Computed values

Q: What does r²SCAN give for MoRu2Cu (Cmcm)?
A: The formation energy is 0.09 eV/atom.

Task: estimate the r2SCAN+rVV10 result for BePtSe3 (P3m1).
Answer: formation energy -0.60 eV/atom

Q: What does r²SCAN give for TiNbVAl (F-43m)?
A: The formation energy is -0.28 eV/atom.

Q: What does r2SCAN+rVV10 give for Ni2Ir2S5 (C2/c)?
A: The formation energy is -0.36 eV/atom.

Q: What does r2SCAN+U give for Ba2Sr6Ti5Re3O24 (C2/m)?
A: The formation energy is -3.06 eV/atom.

Q: What does HSE06 give for Cs6Li4MgAs28 (Fd-3m)?
A: The formation energy is -0.28 eV/atom.

Task: estimate the r²SCAN result for FeNiSi (Pnma).
Answer: formation energy -0.35 eV/atom

Task: estimate the r²SCAN result for HfFe4Ge2 (P42/mnm).
Answer: formation energy -0.18 eV/atom

Task: estimate the r2SCAN+rVV10 result for Y3AlSb4 (P3m1) (spin polarization neglected).
Answer: formation energy -1.04 eV/atom

Q: What does r²SCAN give for RaAg2Au4 (Pmn21)?
A: The formation energy is -0.34 eV/atom.

Q: What does r2SCAN+U give for CsMgCrF6 (Imma)?
A: The formation energy is -3.39 eV/atom.

Q: What does r2SCAN+U give for barium monoferrite (BaFe2O4) (Cmc21)?
A: The formation energy is -2.17 eV/atom.

Q: What does HSE06 give for KBiScRuO6 (R3)?
A: The formation energy is -1.80 eV/atom.

Q: What does r2SCAN+U give for CuBe4O5 (P-4m2)?
A: The formation energy is -2.58 eV/atom.

Task: estimate the r²SCAN result for Ga6Bi (R-3m).
Answer: formation energy 0.02 eV/atom

Task: estimate the r2SCAN+rVV10 result for K16LiV8Mn7H48 (P-3m1).
Answer: formation energy -0.27 eV/atom

Task: estimate the r2SCAN+U result for Fe3TcO6 (R32).
Answer: formation energy -1.66 eV/atom

Task: estimate the r²SCAN result for lithium hexahydridoplatinate(IV) (Li2PtH6) (Fm-3m).
Answer: formation energy -0.42 eV/atom

Task: estimate the r2SCAN+rVV10 result for Sc3CHS2 (R3m).
Answer: formation energy -1.58 eV/atom

Q: What does r²SCAN give for Ti3W4C5 (R-3m)?
A: The formation energy is -0.57 eV/atom.

Q: What does r²SCAN give for tricalcium dinitride (Ca3N2) (C2/m)?
A: The formation energy is -0.83 eV/atom.
When Ca3N2 (Ia-3) is measured, the formation enthalpy is -431 kJ/mol (298 K).

Task: estimate the r2SCAN+rVV10 result for Bi2RuO5 (Immm).
Answer: formation energy -1.32 eV/atom

Q: What does r²SCAN give for Pd3InSi4 (R-3m)?
A: The formation energy is -0.18 eV/atom.

Task: estimate the r2SCAN+U result for Fe3GeO6 (Cm).
Answer: formation energy -1.68 eV/atom